DFT results

tetragonal CoGa₅Hf (P4/mmm, #123); r2SCAN meta-GGA; formation energy -0.35 eV atom⁻¹
In3GaAs3Bi (P4/mmm); PET-OMAD-S (machine-learned potential); formation energy 0.06 eV atom⁻¹
orthorhombic Al₂As₂GaP (Imm2, #44), -3% biaxial strain in the (100) plane; PBEsol+SOC; calculated Eg 0.79 eV
tetragonal AuLiO₄Sr₂ (P4/mmm, #123), +2% biaxial strain in the (001) plane; HSE06 hybrid DFT; calculated direct band gap 2.951 eV; reciprocal of the direction-averaged inverse hole effective mass 1.377 m₀; energy relative to the unstrained structure 8.958 meV/atom; half-trace of the in-plane stress tensor (compression negative) 5.226 GPa
monoclinic Br₂Cl₂In₂Pb (C2/m, #12); rVV10; aggregate shear-wave velocity VS 0.994 km s⁻¹; Debye temperature derived from elastic moduli 103.9 K
Y6CAs2S3 (C2/m), on the lattice of Y6CP2S3; r2SCAN meta-GGA; calculated Eg 0.00 eV
rhombohedral COSe (R3m, #160); TASK; reciprocal of the direction-averaged inverse hole effective mass 3.404 m₀
Ni5Cu7 (P3m1), -2.4% biaxial strain in the (0001) plane; DFT (PBEsol); lattice parameter a 2.424 angstrom; cell parameter along the c axis 24.89 angstrom; ρ 9.681 g/cm³; average nearest-neighbour interatomic distance 2.424 angstrom; shortest Ni nearest-neighbour distance 2.424 angstrom; longest Ni–neighbour distance in the first coordination sphere 2.502 angstrom
monoclinic F₈GePb₂ (C2/m, #12); G0W0+BSE; real part of the complex refractive index at 589 nm with excitonic effects 1.724
orthorhombic Ge₂Ni₄Si₂Ti₃ (Immm, #71), -2% biaxial strain in the (001) plane; r2SCAN meta-GGA; volume per atom 12.8 A^3/atom
orthorhombic Fe₅PdPt₄ (Pmmm, #47), at 8 GPa; EAM (force field); volume per atom 12.4 A^3/atom
rhombohedral CHfSiW (R3m, #160); RPA@r2SCAN; formation energy -0.29 eV atom⁻¹
monoclinic Co₂Ga₃Mg₂ (C2/m, #12); SevenNet-l3i5 (machine-learned potential); volume per atom 15.6 A^3/atom
CsKNa2Cd4P4 (I4mm); WC (remark: doubtful: it includes the strain energy of another functional's geometry); formation energy -0.36 eV atom⁻¹
Pd2CoIn (P4/mmm); DFT (PBEsol); bulk modulus 166 GPa
triclinic C₁₆H₁₁N₃ (P-1, #2), at 1 GPa; r2SCAN meta-GGA (remark: doubtful); electron band mass 5.88 m₀
tetragonal Ge₂PdZr (P4/nmm, #129); DFT-LDA; mean density of states in a window of roughly ±0.2 eV centred on EF 0.577 states/eV per atom
rhombohedral trimethylamine borane (R3m, #160), at 3 GPa; r2SCAN+D3(BJ); volume per atom 6.5 A^3/atom
monoclinic C₂TaZr₃ (C2/m, #12); DFT (PBEsol); formation energy -0.65 eV atom⁻¹
hexagonal MoSe₄Te₂V₂ (P-6m2, #187); HSE06 hybrid DFT (remark: doubtful: it includes the strain energy of another functional's geometry); formation energy -0.68 eV atom⁻¹
orthorhombic GeRuSi (Pnma, #62); PET-OMat-S (machine-learned potential); frequency of the lowest Γ-point optical mode (negative values denote imaginary frequencies) 101.8 cm⁻¹
SrCu (P63/mmc); r2SCAN meta-GGA; mean density of states in a window of roughly ±0.2 eV centred on EF 0.553 states/eV per atom; Hill-averaged shear modulus GH 12.12 GPa; Young's modulus (Voigt–Reuss–Hill average) 31.41 GPa; c11 57.82 GPa; c12 24.18 GPa; c13 9.51 GPa
trigonal Mn₄TiW (P-3m1, #164); DFT (PBEsol); frequency of the lowest Γ-point optical mode (negative values denote imaginary frequencies) 102.3 cm⁻¹
tetragonal diindium tritelluride (I4₁md, #109); vdW-DF2; reciprocal of the direction-averaged inverse hole effective mass 0.338 m₀; vs lab value: In2Te3 (α, F-43m): hole mass = 1.23 m_e (334 K, Hall effect)
Sr2MnN2O8 (C2/m); DFT (PBEsol) (remark: doubtful: two programs disagree under PBEsol); net spin moment 0.38 Bohr magnetons per atom
trigonal AgCu₂Ni₃ (P-3m1, #164); HSE06 hybrid DFT; mean density of states in a window of roughly ±0.4 eV centred on EF 0.246 states/eV per atom; spin polarisation near the Fermi level 0.39 %; largest on-site spin moment 0.943 μ_B
tetragonal MnO₆RuSr₂ (P4/mbm, #127); mBEEF (remark: doubtful: it includes the strain energy of another functional's geometry); ΔE relative to the I4/m configuration -48.96 meV/atom
monoclinic Au₂Ni (C2/m, #12), at 16 GPa; r2SCAN meta-GGA; volume per atom 14.1 A^3/atom
cubic GaHfLiPt (F-43m, #216); TASK; onset of the high-absorption region (α ≥ 10/μm) 2.576 eV; optical reflectance for 589 nm light 39.64 %; refractive index at a wavelength of 589 nm 4.399; imaginary part of the refractive index at 589 nm 0.000; refractive index at a wavelength of 193 nm 2.559; imaginary part of the refractive index at 193 nm 2.514
tetragonal Bi₈O₈STe₃ (P4/mmm, #123); MACE-MPA-0 (machine-learned potential); formation energy -1.04 eV atom⁻¹
cubic CaF₆In (Fm-3m, #225), +3% biaxial strain in the (001) plane; r2SCAN meta-GGA; half-trace of the in-plane stress tensor (compression negative) 3.445 GPa
tetragonal Ga₂Ti₃ (P4/mbm, #127); HSE06 hybrid DFT; frequency of the lowest Γ-point optical mode (negative values denote imaginary frequencies) 114.7 cm⁻¹